DFT results

GGA-PBEsol predicts that YbYH2O4 in Pm, #6 has a volumetric mass density of 6.527 g/cm3, a mean nearest-neighbor separation of 1.599 Å, a lattice parameter a of 4.242 Å, a b of 3.557 Å, a c of 5.852 Å and a β (conventional cell) of 109.1 deg. rev-vdW-DF2 gives HfSeTe in P-6m2, #187 a volumetric mass density of 7.805 g/cm3, a mean nearest-neighbor separation of 2.799 Å, a lattice parameter a of 3.743 Å, a c of 13.51 Å and a mean distance between the hafnium site and the 6 closest atoms of 2.799 Å. r²SCAN gives MgCd2Hg3Se6 in P3m1, #156 a volumetric mass density of 6.360 g/cm3, a mean nearest-neighbor separation of 2.645 Å, a lattice parameter a of 4.343 Å, a c of 21.18 Å and a mean distance between the selenium site and the 4 closest atoms of 2.656 Å. GGA-PBE predicts that wurtzite AlN in P63mc has a volumetric mass density of 3.201 g/cm3, a mean nearest-neighbor separation of 1.902 Å, a lattice parameter a of 3.129 Å, a c of 5.016 Å and a mean distance between the aluminum site and the 4 closest atoms of 1.905 Å. As measured, it has a density of 3.26 g/cm³ (2H) and a = 3.112, c = 4.982 Å (wurtzite).